Simulation summary

a free-standing (-101) film of 8 cation layers cut from monoclinic (P21/c) HfO2, with 1 × (3 O replaced by 2 N) on each face per 35 Å² cell; r2SCAN on r2SCAN+rVV10 geometries (remark: not checked against measurements); surface energy σ (mean of both faces, relative to the crystal and free NH3 and H2O at 0 K): 3.71 J/m²; E_form referenced to monoclinic P21/c bulk and free molecular NH3 and H2O at 0 K: 1002.9 meV per cation; net energy cost per swap of 3 O in the bare film for 2 N, supplied by NH3 with loss of H2O (negative if downhill): 4.525 eV; size of the vacuum-level shift from one face to the other: 0.00 eV
Pt2Si(112) slab (I4/mmm), axes: 4.0 × 4.0 × 6.0 Å; rev-vdW-DF2 (remark: not checked against measurements); surface energy σ: 1.60 J/m²
Ru (P63/mmc), (0 1 -1 12) facet, unreconstructed (0001) vicinal; RPBE on rescaled PBEsol geometries (remark: not checked against measurements); surface energy σ: 2.57 J/m²
Ta (Im-3m), (310) surface, unreconstructed, vicinal to (110); RPBE on rescaled PBEsol geometries (remark: not checked against measurements); surface energy σ: 2.37 J/m² [measured: Ta (bcc, Im-3m): mean surface energy = 2.9 J/m² (best value, extrapolated to 0 K)]
ZrSi2(010) slab (Cmcm), outer planes as cut: Si2/Zr/Si/Si at depths of 0.0/2.1/2.9/4.5 Å, axes: 3.7 × 14.8 × 3.7 Å; RPBE//rev-vdW-DF2 (remark: not checked against measurements); surface energy σ (at mid-range chemical potentials): 1.77 J/m²
Rh2Si(110) slab (Pnma), outer planes as cut: Si/Si/Rh/Rh at depths of 0.0/0.2/0.4/0.8 Å, axes: 5.5 × 3.9 × 7.4 Å; optB88-vdW//rev-vdW-DF2 (remark: not checked against measurements); surface energy σ (at mid-range chemical potentials): 2.09 J/m²
unsupported 2-cation-layer ZrO2 (111) slab cleaved from the monoclinic P21/c phase, H2O uptake: 4 per 49 Å² per face; HSE06 on r2SCAN+rVV10 geometries (remark: the same calculation in r2SCAN+rVV10 missed its lab check); surface energy σ (mean of both faces, relative to the crystal and free H2O at 0 K): -0.08 J/m²; mean H2O uptake energy per molecule, relative to the adsorbate-free film (negative if downhill): -1.001 eV
unsupported 2-cation-layer Hf0.5Zr0.5O2 (001) slab cleaved from the monoclinic P21/c phase, 27 Å² in-plane cell with alternate Hf and Zr layers, 2 O replaced by 2 × 2 F at each of the two surfaces; LDA on r2SCAN+rVV10 geometries (remark: not checked against measurements); surface energy σ (mean of both faces, relative to the crystal and free HF and H2O at 0 K): -1.04 J/m²; E_form referenced to monoclinic P21/c bulk and free molecular HF and H2O at 0 K: -861.8 meV per cation; energy of the parent bulk crystal relative to the bulk monoclinic (P21/c) phase: 0.3 meV per cation; E(products) − E(reactants) per O replaced by 2 F when the clean slab reacts with HF and liberates H2O: -2.582 eV; size of the vacuum-level shift from one face to the other: 0.10 eV
freestanding (01-12)-oriented α-Al2O3 (corundum structure, R-3c) film 8 cation layers thick, Miller indices based on a 4.8 × 4.8 × 13.0 Å unit cell, each surface carrying 1 extra O in peroxide form per 24 Å² cell; r2SCAN on r2SCAN+rVV10 geometries (remark: not checked against measurements); surface energy σ (mean of both faces, relative to the crystal and free O2 at 0 K): 2.71 J/m²; energy above the bulk α polymorph (corundum, R-3c) plus free O2 at 0 K: 514.3 meV per cation; oxygen adsorption energy E_ads per adatom in the peroxo configuration, with respect to the clean film and O2 (exothermic if negative): 1.150 eV; size of the vacuum-level shift from one face to the other: 0.01 eV
(110) slab in vacuum with 16 cation layers cleaved from bulk rock-salt AlN (space group Fm-3m), adsorbate-free; r2SCAN+rVV10 (remark: not checked against measurements); surface energy σ (mean of both faces): 3.82 J/m²; ΔE vs. bulk WZ (P63mc): 631.1 meV per cation; energy of the crystal that it was cut from relative to the bulk wurtzite (P63mc) phase: 289.1 meV per cation; size of the vacuum-level shift from one face to the other: 0.00 eV
AlRu(100) slab (Pm-3m), outer planes as cut: Al/Ru/Al/Ru at depths of 0.0/1.5/3.0/4.5 Å; RPBE//rev-vdW-DF2 (remark: not checked against measurements); surface energy σ (at mid-range chemical potentials): 1.55 J/m²
free-standing TiO2(001) thin film (rutile, P42/mnm, 10 cation layers), 2×2 supercell, 8 H2O adsorbed on each surface per 84 Å² cell; PBEsol on r2SCAN+rVV10 geometries (remark: the same calculation in r2SCAN+rVV10 missed its lab check); surface energy σ (mean of both faces, relative to the crystal and free H2O at 0 K): -0.37 J/m²; mean H2O uptake energy per molecule, relative to the adsorbate-free film (negative if downhill): -1.104 eV
Pd2Si(10-10) slab (P-62m), outer planes as cut: Si/Pd/Pd/Si at depths of 0.0/0.3/1.5/1.9 Å; optB88-vdW//rev-vdW-DF2 (remark: not checked against measurements); surface energy σ (at mid-range chemical potentials): 1.96 J/m²
CoSi(201) slab (P213), outer planes as cut: Co/Co/Co/Si at depths of 0.0/0.4/0.6/0.8 Å; rev-vdW-DF2 (remark: not checked against measurements); surface energy σ (at mid-range chemical potentials): 2.95 J/m²; surface energy σ (Si-poor limit): 2.80 J/m²; surface energy σ (Si-rich limit): 3.11 J/m²
Co (P63/mmc), (1 1 -2 10) facet, unreconstructed (0001) vicinal; RPBE on rescaled PBEsol geometries (remark: not checked against measurements); surface energy σ: 2.19 J/m²
C2/m β-Ga2O3 as a free-standing (010) film of 10 cation layers, (a, b, c) = (12.2, 3.0, 5.8) Å for indexing, 2:1 F-for-O exchange on both faces, 3 O replaced per face per 69 Å² cell; r2SCAN on r2SCAN+rVV10 geometries (remark: not checked against measurements); surface energy σ (mean of both faces, relative to the crystal and free HF and H2O at 0 K): 0.18 J/m²; energy relative to the bulk β (C2/m) phase and free HF and H2O at 0 K: 38.9 meV per cation; E(products) − E(reactants) per O replaced by 2 F when the clean slab reacts with HF and liberates H2O: -1.938 eV; size of the vacuum-level shift from one face to the other: 0.00 eV